Simulation summary

## CuAu-ordered GaAlN2 [P-4m2], biaxial ε∥ = +2.4%, (001) plane
GW (G₀W₀@PBE) results
calculated band gap: 4.12 eV

## GaInP2 [P3m1]
DFT (PBEsol) results
calculated band gap: 0.61 eV
lab value: Ga0.5In0.5P (alloy, F-43m): band gap = 1.9 eV (298 K, direct, random alloy (disordered Ga/In))

## hexagonal NiTe
HSE06 hybrid DFT results
calculated band gap: 0.00 eV

## Ni3InN [Pm-3m], in the unit cell of Ni3CdN
DFT (PBE) results
calculated band gap: 0.00 eV